Simulation summary

Q: What does GGA-PBEsol give for Ga_Si (site 2 of 4) in monoclinic PdTiZr₂Si₄ (Pm, monoclinic) (25% Ga doping) (remark: doubtful: it relaxed to a cell whose proportions differ from the given one's by over 8%)?
A: The D(E) averaged from about 0.4 eV below to about 0.4 eV above EF is 0.547 states/eV per atom.